Calculated properties

We ran scalar-relativistic r²SCAN on a single gas-phase pair of neutral Os and Ir atoms (most stable electronic state found, plus sign indicates excess positive charge on the Ir side) and found that its dipole moment at R = 1 Å is -0.69 D, its dipole moment at R = 1.1 Å is -0.44 D, its dipole moment at R = 1.2 Å is -0.40 D, its dipole moment at R = 1.3 Å is -0.09 D, its dipole moment at R = 1.4 Å is 0.04 D and its dipole moment at R = 1.5 Å is 0.10 D.
We ran rev-vdW-DF2 on gaseous Fe(C11H18NS)(C5H5) (from the crystal structure (P21/c, Z = 4, primitive cell), disordered in reality, modelled as ordered) and found that its μ is 1.78 D and its mean r(Fe–C) is 2.032 angstrom.
When gaseous Ru(CH3N(CH3)NH)(Me-amd)(CO)2 (Me-amd: N,N'-dimethylacetamidinate) is calculated with ωB97X-D3(BJ), the μ is 4.06 D.
We ran rev-vdW-DF2 on gaseous Al2(C6H14NO)2(Me)4 (C6H14NO has SMILES CC(C)N([O-])C(C)C) (from the P1̄ structure with 1 formula unit per primitive unit cell) and found that its μ is 0.00 D, its minimum harmonic wave number is 8 cm⁻¹, its mean r(Al–O) is 1.886 angstrom and its mean r(Al–C) is 1.971 angstrom.